According to r²SCAN+rVV10, C10H10Br4MnN2 in C2/c has an electron density-of-states effective mass of 11 m0, a conduction band effective density of states N$_{c}$ at 300 K of 9.1e+20 per cm³, a spacing of the two lowest conduction bands in the spin channel of the CBM of 0.00 eV, a density of states effective mass of holes of 20 m0, a N$_{v}$ at 300 K of 2.2e+21 per cm³ and a VB1–VB2 splitting in the spin channel of the VBM of 0.09 eV.